DFT results

V2MoTe6 (space group C2/m) by LDA (remark: doubtful) => D(E) averaged from about 0.2 eV below to about 0.2 eV above EF 0.432 states/eV per atom
RuZn2Ga (space group P6_3/mmc) by PBEsol => D(E) averaged from about 0.2 eV below to about 0.2 eV above EF 0.444 states/eV per atom, polycrystalline shear modulus in the Voigt-Reuss-Hill approximation 45.15 GPa, Hill Young's modulus EH 121.9 GPa, elastic stiffness coefficient c11 228.9 GPa, elastic stiffness coefficient c12 131.3 GPa, elastic stiffness coefficient c13 78.90 GPa
HfNbN2 (space group P6_3/mmc), on the lattice of HfZrN2 by PBEsol+SOC (remark: doubtful) => D(E) averaged from about 0.2 eV below to about 0.2 eV above EF 0.583 states/eV per atom
LaCo2B2 (space group I4/mmm), -1% biaxial strain in the (001) plane by HSE06 => D(E) averaged from about 0.2 eV below to about 0.2 eV above EF 0.310 states/eV per atom, strain energy 2.952 meV atom⁻¹, ⟨σ∥⟩ (tension positive) -3.709 GPa
AgCu5 (space group R32) by LDA => D(E) averaged from about 0.2 eV below to about 0.2 eV above EF 0.329 states/eV per atom
Pb3GeSn2 (space group P3m1) by LDA => D(E) averaged from about 0.2 eV below to about 0.2 eV above EF 0.185 states/eV per atom
TiTaGe (space group I4/mmm) by r²SCAN => D(E) averaged from about 0.2 eV below to about 0.2 eV above EF 0.498 states/eV per atom
In2Ga2P3Bi (space group R3m) by AM05 => D(E) averaged from about 0.2 eV below to about 0.2 eV above EF 0.076 states/eV per atom
ScTi2N3 (space group Immm) by HSE06 => D(E) averaged from about 0.2 eV below to about 0.2 eV above EF 0.280 states/eV per atom
tin antimonide (space group R3m), on the lattice of BiSb by r²SCAN => D(E) averaged from about 0.2 eV below to about 0.2 eV above EF 0.518 states/eV per atom, mean Fermi velocity ⟨vF⟩ 8.840 10⁵ m/s
LaPtAs (space group I4_1md) by PBEsol => D(E) averaged from about 0.2 eV below to about 0.2 eV above EF 0.486 states/eV per atom
LuZr3 (space group Pmm2) by rMS-RPBEl (remark: doubtful: the average over energy may be far from the value at the Fermi level itself, and can even change the other way) => D(E) averaged from about 0.2 eV below to about 0.2 eV above EF 0.871 states/eV per atom, mean Fermi velocity ⟨vF⟩ 2.605 10⁵ m/s
ScIrGa2 (space group Cmcm), at 1.5 GPa by optB88-vdW => D(E) averaged from about 0.2 eV below to about 0.2 eV above EF 0.610 states/eV per atom
sudovikovite (platinum(IV) selenide) by r²SCAN+D3(BJ) => D(E) averaged from about 0.2 eV below to about 0.2 eV above EF 0.139 states/eV per atom, mean Fermi velocity ⟨vF⟩ 3.427 10⁵ m/s
Zr5Nb3 (space group P4/mmm) by HSE06 => D(E) averaged from about 0.2 eV below to about 0.2 eV above EF 1.451 states/eV per atom
Rb3ZnF6 (space group P-1) by r²SCAN => D(E) averaged from about 0.2 eV below to about 0.2 eV above EF 0.930 states/eV per atom, polycrystalline shear modulus in the Voigt-Reuss-Hill approximation 4.97 GPa, Hill Young's modulus EH 14.27 GPa, isotropic Poisson ratio (VRH) 0.435, longitudinal sound speed in the polycrystalline material 3.286 km/s, shear sound speed (polycrystalline) 1.118 km/s